Simulation summary

Ta4CN (C2/m, no. 12), isolated Ag solute atom by r2SCAN meta-GGA -> silver heat of solution 2.25 eV, enthalpy of solution of Ag at saturation 2.25 eV, Ag solute misfit volume ΔV 2.0 Å^3
Zr2GaC (P6_3/mmc, no. 194), isolated Ag solute atom by r2SCAN meta-GGA -> silver heat of solution 0.78 eV, enthalpy of solution of Ag at saturation 0.78 eV, Ag solute misfit volume ΔV 2.2 Å^3
Sc2Zr3N4 (P-3m1, no. 164), isolated Ag solute atom by r2SCAN meta-GGA -> silver heat of solution 2.31 eV, enthalpy of solution of Ag at saturation 2.43 eV, Ag solute misfit volume ΔV -0.9 Å^3
Ti8C2N3 (C2/m, no. 12), isolated Ag solute atom by r2SCAN meta-GGA -> silver heat of solution 2.08 eV, enthalpy of solution of Ag at saturation 2.08 eV, Ag solute misfit volume ΔV 3.0 Å^3
Ir3B2 (Fdd2, no. 43), isolated Ag solute atom by r2SCAN meta-GGA -> silver heat of solution 1.18 eV, enthalpy of solution of Ag at saturation 1.18 eV, Ag solute misfit volume ΔV 2.4 Å^3
Fe2Ir3 (R-3m), dilute Ag solute by r2SCAN meta-GGA -> silver heat of solution 0.95 eV, enthalpy of solution of Ag at saturation 0.95 eV, Ag solute misfit volume ΔV 4.4 Å^3
HfTa5C6 (C2/m), dilute Ag solute by r2SCAN meta-GGA -> silver heat of solution 4.21 eV, enthalpy of solution of Ag at saturation 4.21 eV, Ag solute misfit volume ΔV 1.8 Å^3
Co6AlSi (P4/mmm, no. 123), isolated Ag solute atom by r2SCAN meta-GGA -> silver heat of solution 1.60 eV, enthalpy of solution of Ag at saturation 1.60 eV, Ag solute misfit volume ΔV 6.9 Å^3
Ru5Rh (Cm, no. 8), isolated Ag solute atom by r2SCAN meta-GGA -> silver heat of solution 1.70 eV, enthalpy of solution of Ag at saturation 1.70 eV, Ag solute misfit volume ΔV 3.3 Å^3
Zr8N5 (P-4m2), dilute Ag solute by r2SCAN meta-GGA -> silver heat of solution 2.04 eV, enthalpy of solution of Ag at saturation 2.11 eV, Ag solute misfit volume ΔV 0.0 Å^3
Ga2Ti5N3 (R-3m, no. 166), isolated Ag solute atom by r2SCAN meta-GGA -> silver heat of solution 0.65 eV, enthalpy of solution of Ag at saturation 0.65 eV, Ag solute misfit volume ΔV 3.2 Å^3
TiTa3C4 (Pm-3m, no. 221), isolated Ag solute atom by r2SCAN meta-GGA -> silver heat of solution 4.63 eV, enthalpy of solution of Ag at saturation 4.63 eV, Ag solute misfit volume ΔV 4.8 Å^3
Hf2GaN (P6_3/mmc, no. 194), isolated Ag solute atom by r2SCAN meta-GGA -> silver heat of solution 0.71 eV, enthalpy of solution of Ag at saturation 0.71 eV, Ag solute misfit volume ΔV 3.6 Å^3
Ti8CN4 (P-4m2, no. 115), isolated Ag solute atom by r2SCAN meta-GGA -> silver heat of solution 2.40 eV, enthalpy of solution of Ag at saturation 2.40 eV, Ag solute misfit volume ΔV 3.4 Å^3
CoGa2 (P4/mmm, no. 123), isolated Ag solute atom by r2SCAN meta-GGA -> silver heat of solution 0.59 eV, enthalpy of solution of Ag at saturation 0.59 eV, Ag solute misfit volume ΔV 4.7 Å^3, binding energy Eb of the Ag–vacancy pair 0.10 eV
alpha-Ta5Si3, isolated Ag solute atom by r2SCAN meta-GGA -> silver heat of solution 1.65 eV, enthalpy of solution of Ag at saturation 1.65 eV, Ag solute misfit volume ΔV 1.0 Å^3